DFT results

We ran LDA on r2SCAN+rVV10 geometries on an unsupported (001) nanosheet comprising 6 cationic layers of antipolar Pbca-ZrO2 (indexed on a 10.1 × 5.3 × 5.1 Å cell, bare, doped with 2 N for O and 1 O vacancy per 53 Å² cell, dopants in the outermost cation layer) (remark: not checked against measurements; includes a lasting rearrangement of the host) and found that its nitrogen incorporation energy with uptake of NH3 and release of H2O is 2.466 eV per N and its vacuum-level step change ΔΔE_vac (doped minus undoped, dopant side minus opposite side) is 0.31 eV.